Simulation summary

Formula & Case & Functional & Remark & Optical bandgap increase with E$_{F}$ lowered rigidly in the undoped host bands to give the same hole count [eV] & Hole optical mass from rigid-band filling of the pure host to the same carrier concentration [m_e] & Bare plasma energy for the same number of holes in the rigid bands of the undoped host [eV] \\
\hline
InP (F-43m) with Cd on 3.7% of the In sites (7.3×10²⁰ cm⁻³) & periodic array of neutral dopants, at the undoped r2SCAN+rVV10 lattice, no spin-orbit coupling & LAK on r²SCAN geometries & the same calculation in HSE06 missed its lab check & 0.347 & 0.555 & 1.34 \\